Computed values

r2SCAN gives NbMo6 in R-3m (+2.4% biaxial strain in the (0001) plane, other dimensions held) a computed band gap of 0.0 eV. GW (G0W0@HSE06) gives As2Ba4NPZn2 in Pm ((001)-plane biaxial strain: -1%) (remark: doubtful: the step to a band edge, which was taken from another method's bands, may not hold here) a computed band gap of 1.2 eV. r2SCANh predicts that BiHInRb in P3m1 (keeping the CsInBiH lattice) (remark: doubtful) has a computed band gap of 0.5 eV. r2SCAN gives Ir4ScTi2V2Y in C222 (-4.5% biaxial strain parallel to (001), zero out-of-plane strain) a computed band gap of 0.0 eV. PBEsol gives Ga2NSb in P3m1 (strained +3% in shear between [1-100] and [0001]) a computed band gap of 0.0 eV. revPBE0 gives BiF6NS2 in Cmmm (strained +1.5% in shear between [100] and [010]) a computed band gap of 3.7 eV. LDA predicts that GeSc2Te4 in R-3m has a computed band gap of 0.0 eV. rSCAN gives CaCl6RbSb in P312 a computed band gap of 3.9 eV.